{"compound": "single Hf atom on freestanding h-BN monolayer with a 21.8° tilt grain boundary of pentagon-heptagon (5-7) pairs containing B-B bonds", "method": "rev-vdW-DF2 on r2SCAN+rVV10 geometries", "remark": "not checked against measurements; an electronic state is unsure; from below, a trap on the path costs more to leave", "Eb(top→bottom) through the sheet, referenced to the landing site [eV]": 2.82, "crossing barrier from the lower face to the upper face, with the landed adatom as initial state [eV]": 2.42}
{"compound": "one In atom on free-standing monolayer 1H-MoS2 with three empty S columns about one ring", "method": "rev-vdW-DF2 on r2SCAN+rVV10 geometries", "remark": "not checked against measurements", "Eb for penetration through the sheet, from the landing site [eV]": 2.34, "energy barrier for passing through the monolayer from its lowest-energy site [eV]": 2.42}
{"compound": "single Cu atom on free-standing graphene with a six-atom vacancy (one ring removed) whose 6 edge atoms are substituted by O", "method": "HSE06+rVV10 on r2SCAN+rVV10 geometries", "remark": "not checked against measurements", "Eb for penetration through the sheet, from the landing site [eV]": 0.26}
{"compound": "Ag adatom on free-standing O-doped 1H-WS₂ monolayer (one upper-face S replaced by O)", "method": "rev-vdW-DF2 on r2SCAN+rVV10 geometries", "remark": "not checked against measurements", "Eb(top→bottom) through the sheet, referenced to the landing site [eV]": 7.24, "crossing barrier from the lower face to the upper face, with the landed adatom as initial state [eV]": 7.21}
{"compound": "one W atom on free-standing monolayer 1T-SnS2 with two S vacancies, one in each face and as close as they can be", "method": "r2SCAN+rVV10", "remark": "not checked against measurements; a trap on the path costs more to leave", "Eb for penetration through the sheet, from the landing site [eV]": 1.47}
{"compound": "one Ti atom on free-standing monolayer 1H-WS2 with O in place of one S of the upper face", "method": "HSE06+rVV10 on r2SCAN+rVV10 geometries", "remark": "not checked against measurements; assumes that the spin changes freely", "Eb(top→bottom) through the sheet, referenced to the landing site [eV]": 3.29, "crossing barrier from the lower face to the upper face, with the landed adatom as initial state [eV]": 2.23}
{"compound": "one Sb atom on free-standing monolayer h-BN with a 21.8° tilt boundary of pentagons and heptagons, with N-N bonds", "method": "HSE06+rVV10 on r2SCAN+rVV10 geometries", "remark": "not checked against measurements", "Eb(top→bottom) through the sheet, referenced to the landing site [eV]": 4.21, "crossing barrier from the lower face to the upper face, with the landed adatom as initial state [eV]": 4.22}
{"compound": "one Mo atom on free-standing monolayer 1H-MoS2 with Nb in place of one Mo", "method": "HSE06+rVV10 on r2SCAN+rVV10 geometries", "remark": "not checked against measurements; a trap on the path costs more to leave; assumes that the spin changes freely", "Eb for penetration through the sheet, from the landing site [eV]": 3.01}
{"compound": "one Ta atom on free-standing monolayer 1H-WSe2 with a vacancy of one W and all its six Se neighbours", "method": "RPBE on r2SCAN+rVV10 geometries", "remark": "not checked against measurements; may not be converged; the empty opening is metastable; leaving the opening costs more", "Eb for penetration through the sheet, from the landing site [eV]": 0.66}
{"compound": "one W atom on a suspended graphene membrane with two adjacent carbon atoms missing", "method": "RPBE on r2SCAN+rVV10 geometries", "remark": "not checked against measurements; assumes that the spin changes freely; leaving the opening costs more", "Eb for penetration through the sheet, from the landing site [eV]": 1.73}
{"compound": "single Cr atom on freestanding graphene with a divacancy reconstructed into three pentagons and three heptagons", "method": "RPBE on r2SCAN+rVV10 geometries", "remark": "not checked against measurements; assumes that the spin changes freely", "Eb for penetration through the sheet, from the landing site [eV]": 3.16}
{"compound": "single Si atom on freestanding graphene with one C monovacancy", "method": "HSE06-D3(BJ) on r2SCAN+rVV10 geometries", "remark": "r2SCAN+rVV10 missed the one such barrier measured; only between two bound sites, not for getting free; partly strain, at r2SCAN+rVV10's lattice constant", "ΔE‡ for passage through the sheet (from the landing site) [eV]": 0.58}
{"compound": "isolated Mn atom on a suspended pristine 1T-TiS₂ monolayer", "method": "r2SCAN+rVV10", "remark": "not checked against measurements", "Eb for penetration through the sheet, from the landing site [eV]": 2.37}
{"compound": "Li single atom on pristine InSe monolayer, free-standing", "method": "HSE06+rVV10 on r2SCAN+rVV10 geometries", "remark": "not checked against measurements", "Eb for penetration through the sheet, from the landing site [eV]": 1.10}
{"compound": "one Li atom on free-standing graphene with a Stone-Wales defect", "method": "rev-vdW-DF2 on r2SCAN+rVV10 geometries", "remark": "not checked against measurements", "Eb for penetration through the sheet, from the landing site [eV]": 3.29}
{"compound": "one Ga atom on free-standing monolayer 1H-WS2 with one S vacancy in the upper face", "method": "HSE06+rVV10 on r2SCAN+rVV10 geometries", "remark": "not checked against measurements", "Eb(top→bottom) through the sheet, referenced to the landing site [eV]": 5.75, "crossing barrier from the lower face to the upper face, with the landed adatom as initial state [eV]": 5.16}